Formula	Symmetry	Theory	E_f [eV per atom]
tetragonal SrMgIn2	P4/mmm	r2SCAN	-0.38
rhombohedral Ti2CBr2	R-3m	r2SCAN+rVV10	-1.28
rhombohedral Na5Am3O8	R-3m	r2SCAN	-2.42
monoclinic CaLa7Sc8O24	Pm	r2SCAN	-3.73
tetragonal Sc2CuAg	P4/mmm	r2SCAN	-0.27
hexagonal TaTe2 (tantalum(IV) telluride)	P6_3/mmc	r2SCAN+rVV10	-0.40
orthorhombic Y7GeS5	Cmcm	r2SCAN	-1.93
orthorhombic Ca2LaPt	Cmcm	r2SCAN	-0.64
monoclinic Ce6Pa4O19	Cm	r2SCAN	-3.88
monoclinic SrLa3Cr4O12	Cm	r2SCAN+U	-3.06
tetragonal Hf5TaSi4	P4/m	r2SCAN	-0.84
monoclinic C6I2F4	P2_1/c	r2SCAN+rVV10	-0.50
MgPdIr2O6	Cmmm	r2SCAN	-1.19
rhombohedral Cs2CeW3O12	R-3m	r2SCAN	-2.57
triclinic Cs2MgHgI6	P1	r2SCAN+rVV10	-1.18
Tl2NpI2Cl4	C2/m	r2SCAN+rVV10	-1.51